First-principles data

Formula  System  Method  Remark  Result
freestanding (001)-oriented HfO2 thin film 6 cation layers thick, cut from the ferroelectric orthorhombic Pca2_1 phase  polar axis c, at -3% biaxial strain, with 1 × (OH⁻ added on the positive face and H⁺ added on the negative face) per 25 Å² cell  r²SCAN+rVV10  not checked against measurements; sensitive to the arrangement of H; the k-mesh can miss a band edge  electron affinity (EA) based on the bulk conduction band edge, on the face with positive polarisation charge 1.87 eV; E_ea relative to the bulk conduction-band edge (negatively polarised face) 2.45 eV
unsupported 6-cation-layer ZrO2 (001) slab cleaved from the centrosymmetric orthorhombic Pbcn phase  indexed on a 5.0 × 5.6 × 5.2 Å cell, with 2 H2O taken up on each face per 28 Å² cell  r²SCAN+rVV10  not checked against measurements; the Pbcn crystal isn't quite a minimum; it may have no barrier to the lower form; sensitive to the arrangement of H; only metastable; the k-mesh can miss a band edge  electron affinity from the bulk CBM, averaged over both surfaces 1.89 eV
freestanding (001)-oriented monoclinic Hf0.5Zr0.5O2 (P21/c) thin film with a thickness of 4 cation layers  Hf and Zr in alternate planes, bare  HSE06 on r²SCAN+rVV10 geometries  not checked against measurements; the k-mesh can miss a band edge  χ (from bulk CBM, face with higher E_vac) 3.04 eV; electron affinity measured from the bulk E_C to the lower of the two surface vacuum levels 3.00 eV